Compound; System; Functional; Remark; Thermodynamically stable charge state at EF = E_VBM of monoclinic HfO2 [e]; q_stable (EF at CBM of m-HfO2) [e]
an O vacancy near the interface of monoclinic HfO2(001) on amorphous SiO2; 6.2 Å into the amorphous SiO2 from interface 1, at a site bonded to 2 Si; TASK; "one site in one model; shallow levels aren't counted; includes a wider rearrangement of the stack"; 2; 0.00